First-principles data

r²SCAN predicts that a N(C) center (next to 3 Nb and 2 Ta) in NbTaC2 [P-6m2] (1-in-16 replacement) (remark: doubtful) has a DOS within ~0.4 eV of E_F of 0.378 states/eV per atom.
GGA-PBEsol gives SnIn2Cu6Pd6 [C2/m] a DOS within ~0.4 eV of E_F of 0.384 states/eV per atom and a mixing enthalpy with respect to C2/m Pd2Cu2Sn and C2/m Pd2Cu2In of 0.571 meV atom⁻¹.
GGA-PBEsol predicts that Ni6FeCr [P4/mmm] has a DOS within ~0.4 eV of E_F of 1.133 states/eV per atom, a spin polarisation near the Fermi level of 5.94 % and a largest atomic spin magnetic moment of 2.954 μB.
LDA predicts that a Ca(Cu)[0] center in CuIrCa4 [C2/c] (24-atom host supercell) has a DOS within ~0.4 eV of E_F of 0.646 states/eV per atom.
SG4 predicts that an O(i)[0] center in Cu5Pd3 [Cmmm] (32-atom host supercell) has a DOS within ~0.4 eV of E_F of 0.580 states/eV per atom.
r²SCAN predicts that Ir3Si [I4/mcm] has a DOS within ~0.4 eV of E_F of 0.540 states/eV per atom.
r²SCAN gives a Ga(Co) center in HfCo2Si2 [I4/mmm] (1-in-10 replacement) a DOS within ~0.4 eV of E_F of 0.499 states/eV per atom.
sX-LDA gives Pt2TaSSe5 [P3m1] a DOS within ~0.4 eV of E_F of 0.226 states/eV per atom.